DFT results

compound, symmetry, case, method, remark, result
beta-Si3N4, -, "gadolinium atom occupying a silicon lattice site (Gd_Si), Δμi = 0 for all elements, relative to the elemental phases", rev-vdW-DF2 with HSE06 band edges, not converged with the cell's size; the guest's 4f shell is frozen; not checked against measurements, formation energy with Fermi level in mid gap 2.48 eV; most stable charge with Fermi level in mid gap -1 e
Ti/Cu(100) surface alloy with 0.25 ML Ti in the top layer, -, -, r2SCAN+rVV10, the added element's arrangement is assumed, work function 4.00 eV
C2* decomposition to 2 C* over tungsten (110), -, -, rev-vdW-DF2, this method missed its lab check, activation barrier from the adsorbed reactant 1.89 eV
"hydroxylated monoclinic HfO2(-111), with 2.3 terminal OH and 2.3 bridging OH per nm²", -, "surface O atom (bonded to Hf, and to Si of the adsorbate; 0.1 Å above the adsorbate-free surface's top heavy atom) beside reacted Si(nPr)Cl3 (split into C3H7Cl2Si (on Hf and O) and Cl (on Hf)), coverage 0.76 per nm²", r2SCAN+rVV10, other products may be lower, bond length O-Hf 2.04 Å; bond length O-Si (to the adsorbate) 1.58 Å
NiSi, Pnma, "migration of a lattice Ni atom into a neighboring V_Ni site, jump distance 2.64 Å, fractional displacement (-0.5, 0, 0.12)", RPBE, not checked against measurements, energy barrier 2.25 eV
bare Mo(110), -, "reaction Ru(EtCp)2 → C14H17Ru* + H* (by C-H scission; Ru(EtCp)2 = bis(ethylcyclopentadienyl)ruthenium) at a full inhibitor layer of 3-hexyne (bound by hexyne → C6H9* + ½ H2; 3.3 per nm²), 1.54 nm² cell, gas at 10 Pa", transition-state theory on optB88-vdW//r2SCAN+rVV10, "not checked against measurements; an unconfirmed saddle; assumes that the H is carried off; the inhibitors move aside, over an unknown barrier; with estimated vibrations", "log10 of the net rate per site in s⁻¹, ignoring competing reactions (150 °C) -13.1; log10 of the net rate per site in s⁻¹, ignoring competing reactions (250 °C) -10.9; log10 of the net rate per site in s⁻¹, ignoring competing reactions (350 °C) -9.3"
a-Al2O3 with a surface OH coverage of 7.2 per nm², -, "reaction O-H* + Si3H8 → O-SiH2(SiH3)* + SiH4, supercell area of 1.11 nm²", r2SCAN+rVV10, this method missed its lab check on barriers; a higher saddle may lie on the way; includes a surface proton's move; one patch of a glass that a learned potential made; other bonds change too; the slab has a lower form, activation barrier (from the adsorbed state) 1.06 eV
bare ruthenium(0001), -, "reaction RuO4 → RuO3* + O* at a full inhibitor layer of thiophene (bound by thiophene → C4H4S*; 2.5 per nm²), less one molecule per cell,, supercell area of 1.57 nm²", r2SCAN+rVV10, an unconfirmed saddle; other bonds change too, reacting Ru-O distance at the transition state (shorter of two) 2.01 Å; reacting Ru-O distance at the transition state (longer of two) 2.35 Å
a parallel bilayer of BN sliding from Ab Bc to Ab Ca stacking, -, "under a vertical pressure of 2 GPa, sites lettered from the bottom, anions in capitals", LDA, not checked against measurements, 2D elastic constant C11 of one layer 299.1 N/m; 2D elastic constant C12 of one layer 70.7 N/m
vacuum-separated Hf0.5Zr0.5O2 (001) slab containing 6 cation planes and constructed from the non-centrosymmetric orthorhombic structure (space group Pca2_1), -, "polar axis: c, ordering: alternate Hf/Zr planes, positive face: F⁻ added, negative face: O → F, count on each face: 1 per 26 Å² cell", r2SCAN+rVV10, not checked against measurements, spacing between cation layers 1 and 2 (counted from the polarization's positive face) 2.392 Å; spacing between cation layers 2 and 3 (counted from the polarization's positive face) 2.512 Å; spacing between cation layers 3 and 4 (counted from the polarization's positive face) 2.514 Å; spacing between cation layers 4 and 5 (counted from the polarization's positive face) 2.542 Å; spacing between cation layers 5 and 6 (counted from the polarization's positive face) 2.505 Å
Cu(iPr-amd) adsorbed on Al-terminated θ-CuAl2(001) precovered with 21.9 Cu per nm², -, "1.83 nm² cell, iPr-amd: N,N'-diisopropylacetamidinate", RPBE//rev-vdW-DF2, the same calculation in rev-vdW-DF2 missed its lab check on clean surfaces; the surface itself rearranges; the layer rearranges into a lower form than its reference; the layer is metastable, adsorption energy (negative if bound) -2.48 eV; change in adsorption energy from the clean surface (positive if weaker) 0.39 eV
gaseous AlMe2(nBu), -, name: butyldimethylaluminium, B2GP-PLYP-D3(BJ)//ωB97X-D3(BJ), -, vertical ionization energy 9.02 eV; adiabatic ionization energy 8.11 eV
CH3NH(a) → CH2NH(a) + H(a) on CoAl(110)-Al/Co, -, -, rev-vdW-DF2, -, C-H distance in the transition state (breaking bond) 1.53 Å; magnitude of the transition state's imaginary frequency (rigid slab) 759 cm-1; net Bader charge on the adsorbate in the transition state -0.86 e; zero-point correction to the forward barrier -0.14 eV
gaseous Zr(NEtMe)2, -, name: bis(ethylmethylamido)zirconium, ωB97M-V without VV10//ωB97X-D3(BJ), not checked against measurements; a ground state's spin is unsure; spin-contaminated, mean static electronic polarizability 26.6 Å³
argutite (GeO2), -, "molybdenum atom occupying a germanium lattice site (Mo_Ge), lowest-energy structure taken separately for each charge", HSE06, not checked against measurements, "change in formation energy at a hydrostatic volume change of -1.5% (charge +2, Fermi level at the valence band top) 155 meV; change in formation energy at a hydrostatic volume change of +1.5% (charge +2, Fermi level at the valence band top) -156 meV; change in formation energy at -2% biaxial strain in the (001) plane (charge +2, Fermi level at the valence band top) 240 meV; change in formation energy at +2% biaxial strain in the (001) plane (charge +2, Fermi level at the valence band top) -302 meV; change in formation energy at -1% strain under uniaxial stress along [100] (charge +2, Fermi level at the valence band top) 22 meV; change in formation energy at +1% strain under uniaxial stress along [100] (charge +2, Fermi level at the valence band top) -52 meV"
one Ni atom on a free-standing trigonal-prismatic (1H) WSe2 monolayer missing two adjacent Se atoms from its upper face, -, TS for passing through the sheet, r2SCAN+rVV10, -, deformation energy of the sheet 4.06 eV
rock salt Zn0.67Mg0.33O with Sn on 2.08% of the cation sites and compensating vacancies on 2.08% of the cation sites, -, "stress-free, one quasi-random Zn30Mg16SnO48 cell", r2SCAN+rVV10, -, volume per cation site 19.09 Å³
gaseous TiF2(NH2), -, name: amidodifluorotitanium, ωB97M-V//ωB97X-D3(BJ), -, change in the cation's energy on relaxing from the neutral's geometry -0.32 eV
2H-MoSe2, -, lanthanum atom occupying a molybdenum lattice site (La_Mo), DD-RSH-CAM, -, "distance from the La atom to its nearest neighbour, Se (charge -3) 2.79 Å; displacement of the La atom from the lattice site (charge -3) 0.01 Å"
Ga-doped wurtzite Al0.67Sc0.33N with Ga on 16.7% of cation sites, -, "(0001) film, equibiaxial strain -3%, one SQS realization, cell contents Al24Sc16Ga8N48", r2SCAN+rVV10, -, effective coordination number of Al 4.0; mean bond length of Al 1.884 Å; effective coordination number of Sc 4.0; mean bond length of Sc 2.050 Å; effective coordination number of Ga 4.0; mean bond length of Ga 1.941 Å
SrCo2Al9, P6/mmm, r2SCAN structure, r2SCAN + SOC + Boltzmann transport with a constant mean free path, the same calculation in r2SCAN missed its lab check, ordinary weak-field Hall coefficient at 295 K (negative if electron-like) (field along a) 12.9 ×10⁻¹⁰ m³/C; ordinary weak-field Hall coefficient at 295 K (negative if electron-like) (field along c) 6.58 ×10⁻¹⁰ m³/C; ordinary weak-field Hall coefficient at 295 K (negative if electron-like) (averaged over directions) 10.8 ×10⁻¹⁰ m³/C
amorphous InGaO_x (In/Ga = 3/1), -, "In atom (bonded to 5 O; 2.90 Å from the defect) at interstitial H (charge +1; as a hydroxyl; nearest metals In at 2.5 Å, In at 2.7 Å, In at 2.7 Å, In at 2.9 Å and In at 3.0 Å)", r2SCAN, "such values missed their lab check, which had only other elements; a learned potential made the glass; includes a lasting rearrangement of the glass", quadrupole coupling C_Q of ¹¹⁵In 246 MHz; field-gradient asymmetry η 0.43
In-doped wurtzite Al0.67Sc0.33N with In on 2.08% of cation sites, -, "fully relaxed Al31Sc16InN48 supercell, one special quasi-random structure", PBEsol, -, longitudinal sound speed along c at open circuit 8.33 km/s
amorphous In-Ga-Zn oxide (In:Ga:Zn = 1:3:2), -, "O atom (bonded to 1 In and 2 Ga; 3.94 Å from the defect) at an O vacancy (charge 0; the missing O was bonded to 2 In, 1 Ga and 1 Zn; nearest metals In at 1.8 Å, In at 1.9 Å, Ga at 2.2 Å, Zn at 2.5 Å and Ga at 3.6 Å)", LAK on r2SCAN geometries, such values missed their lab check; a learned potential made the glass, quadrupole coupling C_Q of ¹⁷O 5.09 MHz